ScNb2Zn (P4/mmm) by HISS -> electronic DOS in a window of about ±0.2 eV centered on the Fermi energy 0.736 states/eV per atom
B1 C1 Mn4 (I422) by HSE06 -> electronic DOS in a window of about ±0.2 eV centered on the Fermi energy 0.626 states/eV per atom
C1 N1 Nb1 W1 (Pmn2₁) by HSE06 -> electronic DOS in a window of about ±0.2 eV centered on the Fermi energy 0.061 states/eV per atom
Mo1 V1 (Pm-3m) by WC -> electronic DOS in a window of about ±0.2 eV centered on the Fermi energy 0.689 states/eV per atom, ⟨v_F⟩ 6.608 10⁵ m/s
Mo1 Ru1 Ta1 V1 (P4mm), (100) in-plane biaxial strain of +1% by r2SCAN-L -> electronic DOS in a window of about ±0.2 eV centered on the Fermi energy 0.436 states/eV per atom, ⟨v_F⟩ 3.574 10⁵ m/s, E_strained − E_unstrained 4.272 meV per atom, mean in-plane normal stress in the tension-positive convention 4.656 GPa
Mo5 Nb1 Pt2 (P-4m2) by rSCAN -> electronic DOS in a window of about ±0.2 eV centered on the Fermi energy 1.098 states/eV per atom
Nb2 Rh1 V1 (P4/mmm), +4.5% biaxial strain parallel to (001), zero out-of-plane strain by SG4 -> electronic DOS in a window of about ±0.2 eV centered on the Fermi energy 0.985 states/eV per atom, ⟨v_F⟩ 2.902 10⁵ m/s, E_strained − E_unstrained 83.11 meV per atom, mean in-plane normal stress in the tension-positive convention 17.64 GPa
ordered Sn₀.₃Si₀.₇ (R3m), constrained to the Ge₃Si₇ lattice by r2SCAN -> electronic DOS in a window of about ±0.2 eV centered on the Fermi energy 0.084 states/eV per atom
Ni2 Sn1 Zr2 (Cmmm) by SOGGA -> electronic DOS in a window of about ±0.2 eV centered on the Fermi energy 0.630 states/eV per atom
ditantalum silicide (I4/mcm), (001) in-plane biaxial strain of +3% by vdW-DF3-opt2 -> electronic DOS in a window of about ±0.2 eV centered on the Fermi energy 0.580 states/eV per atom, E_strained − E_unstrained 32.80 meV per atom, mean in-plane normal stress in the tension-positive convention 11.01 GPa
titanium(IV) selenide (P6₃mc) by LDA -> electronic DOS in a window of about ±0.2 eV centered on the Fermi energy 0.356 states/eV per atom
Ga2 Pt2 Sc1 Sr1 (P-3m1) by r2SCAN+rVV10 -> electronic DOS in a window of about ±0.2 eV centered on the Fermi energy 0.543 states/eV per atom
Fe2 Mn2 Ni1 Pd1 (P2/m) by vdW-DF-cx -> electronic DOS in a window of about ±0.2 eV centered on the Fermi energy 1.000 states/eV per atom, spin polarisation near the Fermi level -25.61 %, highest spin moment of any atom 3.271 μB
S2 Se2 W1 Zr1 (P3m1), constrained to the WVS₂Se₂ lattice by PBEsol+SOC -> electronic DOS in a window of about ±0.2 eV centered on the Fermi energy 0.348 states/eV per atom
TaAuAl (P4/nmm) by optB86b-vdW -> electronic DOS in a window of about ±0.2 eV centered on the Fermi energy 0.493 states/eV per atom
In3NAs2 (P3m1) by WC -> electronic DOS in a window of about ±0.2 eV centered on the Fermi energy 0.135 states/eV per atom
Nb2CSi (Pmm2), on the lattice of W2CSi by HSE06 -> electronic DOS in a window of about ±0.2 eV centered on the Fermi energy 0.503 states/eV per atom, ⟨v_F⟩ 3.672 10⁵ m/s
Fe6 Ge1 Zn1 (P4/mmm), (001) in-plane biaxial strain of +1.6% by PBEsol -> electronic DOS in a window of about ±0.2 eV centered on the Fermi energy 0.533 states/eV per atom, spin polarisation near the Fermi level -5.73 %, highest spin moment of any atom 2.447 μB, E_strained − E_unstrained 1.889 meV per atom, mean in-plane normal stress in the tension-positive convention 1.710 GPa
C4 Hf1 Ta3 (Cmmm) by r2SCAN -> electronic DOS in a window of about ±0.2 eV centered on the Fermi energy 0.286 states/eV per atom
Al2 P1 (P-3m1) by HISS -> electronic DOS in a window of about ±0.2 eV centered on the Fermi energy 0.318 states/eV per atom
Ti1 W3 (Ama2) by r2SCAN (remark: doubtful) -> electronic DOS in a window of about ±0.2 eV centered on the Fermi energy 0.866 states/eV per atom
Cu2 In1 Sr2 (Immm) by r2SCAN -> electronic DOS in a window of about ±0.2 eV centered on the Fermi energy 0.485 states/eV per atom, Drude plasma energy ħω_p averaged over directions 3.750 eV, direction-averaged ρλ 21.78 10⁻¹⁶ Ω m²
Au1 Pt2 Zn3 (P4/mmm), under 3 GPa pressure by r2SCAN+D3(BJ)-ATM -> electronic DOS in a window of about ±0.2 eV centered on the Fermi energy 0.245 states/eV per atom
Cd1 Zn6 Zr2 (P6/mmm) by PBEsol -> electronic DOS in a window of about ±0.2 eV centered on the Fermi energy 0.557 states/eV per atom